DFT results

Crystal & System & Method & Remark & O 1s XPS binding energy shift (initial-state approximation) referenced to the mean of all O sites in the defect-free film [eV] & Defect-induced initial-state shift in the O 1s binding energy of the same atom [eV] \\
\hline
amorphous InGaO_x (In/Ga = 1/2) & O atom (bonded to 2 In and 2 Ga; 3.89 Å from the defect) at interstitial H (charge -1; as H on metal; nearest metals In at 1.8 Å, Ga at 1.9 Å, Ga at 3.2 Å, In at 3.3 Å and Ga at 3.7 Å) & r2SCAN & not checked against measurements; a learned potential made the glass; usually not the lowest form at this charge; without the cell's charged background, about 0.2 eV higher per unit of positive charge; with the core hole its sign may differ & -0.25 & -0.11 \\
In-Ga-Zn oxide (amorphous, 4:2:3 metal atomic ratio) & O atom (bonded to 2 In and 1 Ga; 2.70 Å from the defect) at interstitial H (charge -1; as a hydroxyl; nearest metals In at 2.6 Å, In at 2.7 Å, In at 2.8 Å, In at 2.8 Å and Zn at 3.1 Å) & r2SCAN & not checked against measurements; a learned potential made the glass; it may ionize in a larger cell; metals trap two of the electrons, and in HSE06 such forms are almost never as stable as charge +1; includes a lasting rearrangement of the glass; without the cell's charged background, about 0.2 eV higher per unit of positive charge; with the core hole its sign may differ & -0.37 & -0.35 \\
non-crystalline InGaZnO$_{4}$ formed by cooling at 3 kelvin per picosecond & O atom (bonded to 2 In and 1 Ga; to 2 In, 1 Ga and 1 Zn without the defect; 2.96 Å from the defect) at interstitial H (charge -1; as H on metal; nearest metals Zn at 1.5 Å, Ga at 2.5 Å, Ga at 2.7 Å, In at 2.9 Å and Ga at 3.0 Å) & r2SCAN & not checked against measurements; a learned potential made the glass; usually not the lowest form at this charge; includes a lasting rearrangement of the glass; without the cell's charged background, about 0.2 eV higher per unit of positive charge; with the core hole its sign may differ & 0.10 & -0.47 \\
In-Ga-Zn oxide (amorphous, 2:2:1 metal atomic ratio) & O atom (neighbours Ga at 1.83 Å (which has 4 O), In at 2.03 Å (5 O), In at 2.26 Å (5 O); 2.41 Å from the defect) at interstitial H (charge -1; as H on metal; nearest metals Ga at 1.8 Å, In at 1.9 Å, Ga at 2.8 Å, In at 3.1 Å and In at 3.3 Å) & r2SCAN & not checked against measurements; a learned potential made the glass; usually not the lowest form at this charge; without the cell's charged background, about 0.2 eV higher per unit of positive charge; with the core hole its sign may differ & -0.87 & -0.67 \\
amorphous In-Ga oxide (In:Ga = 1:1) & O atom (bonded to 4 In; 3.61 Å from the defect) at an O vacancy (charge 0; the missing O was bonded to 2 In and 1 Ga; nearest metals Ga at 1.7 Å, In at 1.9 Å, In at 2.0 Å, Ga at 3.7 Å and In at 3.7 Å) & r2SCAN & not checked against measurements; a learned potential made the glass; the structure isn't a minimum in HSE06; with the core hole its sign may differ & -0.32 & 0.07 \\
In-Ga-Zn oxide (amorphous, 5:1:3 metal atomic ratio) & O atom (bonded to 3 In and 1 Zn; 3.74 Å from the defect) at interstitial H (charge +1; as a hydroxyl; nearest metals In at 2.5 Å, In at 2.7 Å, Zn at 2.8 Å, In at 2.9 Å and In at 3.0 Å) & r2SCAN & not checked against measurements; a learned potential made the glass; without the cell's charged background, about 0.2 eV higher per unit of positive charge; with the core hole its sign may differ & 0.22 & 0.05 \\
amorphous In-Zn oxide (In:Zn = 2:1) & O atom (bonded to 2 In and 2 Zn; 3.97 Å from the defect) at an O vacancy holding one H (charge -1; as H on metal; the missing O was bonded to 3 In and 1 Zn; nearest metals Zn at 1.8 Å, In at 1.8 Å, In at 2.2 Å, Zn at 2.9 Å and In at 3.2 Å) & r2SCAN & not checked against measurements; a learned potential made the glass; it may ionize in a larger cell; metals trap two of the electrons, and in HSE06 such forms are almost never as stable as charge +1; without the cell's charged background, about 0.2 eV higher per unit of positive charge; with the core hole its sign may differ & -0.08 & -0.14 \\
amorphous In-Ga-Zn oxide (In:Ga:Zn = 3:1:1) & O atom (neighbours In at 2.11 Å (which has 5 O), In at 2.14 Å (6 O), In at 2.18 Å (6 O), In at 2.31 Å (4 O); 2.59 Å from the defect) at an O vacancy (charge 0; the missing O was bonded to 4 In; nearest metals In at 1.9 Å, In at 2.0 Å, In at 2.6 Å, In at 2.6 Å and In at 3.6 Å) & r2SCAN & not checked against measurements; a learned potential made the glass; with the core hole its sign may differ & 0.34 & 0.47 \\
amorphous GaZnO_x (Ga/Zn = 1/5) & O atom (bonded to 2 Ga and 1 Zn; 3.62 Å from the defect) at an O vacancy (charge +2; the missing O was bonded to 1 Ga and 3 Zn; nearest metals Zn at 2.1 Å, Zn at 2.2 Å, Zn at 2.3 Å, Ga at 2.4 Å and Zn at 3.5 Å) & r2SCAN & not checked against measurements; a learned potential made the glass; includes a lasting rearrangement of the glass; without the cell's charged background, about 0.2 eV higher per unit of positive charge; with the core hole its sign may differ & 0.52 & 0.52 \\
In-Ga-Zn oxide (amorphous, 3:2:1 metal atomic ratio) & O atom (bonded to 3 In and 1 Ga; 3.91 Å from the defect) at an O vacancy holding one H (charge -1; as H on metal; the missing O was bonded to 3 In and 1 Ga; nearest metals Ga at 2.0 Å, In at 2.3 Å, In at 2.3 Å, In at 2.8 Å and Zn at 3.5 Å) & r2SCAN & not checked against measurements; a learned potential made the glass; it may ionize in a larger cell; metals trap two of the electrons, and in HSE06 such forms are almost never as stable as charge +1; includes a lasting rearrangement of the glass; without the cell's charged background, about 0.2 eV higher per unit of positive charge; with the core hole its sign may differ & 0.28 & 0.09 \\
amorphous In-Ga-Zn oxide (In:Ga:Zn = 2:1:3) & O atom (bonded to 1 Ga and 3 Zn; 3.77 Å from the defect) at interstitial H (charge -1; as a hydroxyl; nearest metals Zn at 2.4 Å, Zn at 2.5 Å, In at 2.6 Å, In at 2.6 Å and In at 2.7 Å) & r2SCAN & not checked against measurements; a learned potential made the glass; metals trap two of the electrons, and in HSE06 such forms are almost never as stable as charge +1; includes a lasting rearrangement of the glass; without the cell's charged background, about 0.2 eV higher per unit of positive charge; with the core hole its sign may differ & -0.02 & -0.19 \\
In-Ga-Zn oxide (amorphous, 3:1:2 metal atomic ratio) & O atom (bonded to 4 In; 3.37 Å from the defect) at an O vacancy holding one H (charge +1; as H on metal; the missing O was bonded to 3 In; nearest metals In at 2.0 Å, In at 2.0 Å, In at 2.2 Å, Ga at 3.5 Å and Zn at 3.7 Å) & r2SCAN & not checked against measurements; a learned potential made the glass; without the cell's charged background, about 0.2 eV higher per unit of positive charge; with the core hole its sign may differ & 0.51 & 0.17 \\